First-principles data

formula; case; method; remark; result
amorphous Ga-Zn oxide (Ga:Zn = 1:2); "O atom (of a hydroxyl; neighbours Ga at 1.87 Å (which has 4 O), Zn at 2.08 Å (4 O), Zn at 2.20 Å (4 O); H at 0.974 Å; 0.97 Å from the defect) at interstitial H (charge +1; as a hydroxyl; nearest metals Zn at 2.5 Å, Ga at 2.5 Å, Zn at 2.6 Å, Zn at 2.9 Å and Zn at 3.1 Å)"; r2SCAN ΔSCF; "a learned potential made the glass; without the cell's charged background, about 0.2 eV higher per unit of positive charge"; O 1s binding energy relative to the average for oxygen in the defect-free film 1.82 eV
bilayer of GaSe-type Ga2SeTe (Se-Ga-Ga-Te from the bottom) on SnSe2 in AbC BccB stacking; stacking listed bottom to top, anions in uppercase, layers strained to a common in-plane lattice constant; optB86b-vdW; "not checked against measurements; rough, as the gap is nearly or fully closed"; calculated energy band gap 0.0 eV
NH2/NH-terminated β-Si3N4(0001) (6.0 NH2 nm⁻², 6.0 NH nm⁻²); "band of the C-C stretch of CH3 bonded to C (mixed with the Si-N stretch of NH bonded to Hf and Si; N-C stretch of CH2 bonded to C and N; the lower in wavenumber of 2 such; one mode per cell) at the reacting site before the step N-Hf(NH2)(NEtMe)2* + NH3 → N-Hf(NH2)2(NEtMe)* + HNEtMe (earlier: Hf(NEtMe)4 binds at N-H and loses NEtMe as HNEtMe, then NH3 replaces the grafted group's NEtMe with NH2, releasing HNEtMe), cell covering 1.5 square nanometres"; PBEsol; such values missed their lab check in r2SCAN+rVV10; harm. freq. 868 1/cm
amorphous In-Zn oxide (In:Zn = 1:2); O atom (neighbours Zn at 1.97 Å (which has 4 O), Zn at 1.98 Å (4 O), Zn at 2.00 Å (4 O), Zn at 2.02 Å (4 O)), defect-free, quenched sample 1, 1 eV broadening, energy scale calibrated to ZnO's measured peak; r2SCAN with a full core hole; "such values missed their lab check; a learned potential made the glass"; "O K-edge XANES onset energy at σ = 0.25 Mb 532.26 eV; centre of gravity of the oxygen K-edge X-ray absorption spectrum over 528–548 eV 538.26 eV; location of the 1st of 3 maxima in the O K-edge absorption cross-section 534.3 eV; energy of the 2nd of 3 peaks in the O K-edge XANES 536.9 eV; energy of the 3rd of 3 peaks in the O K-edge XAS spectrum 545.9 eV"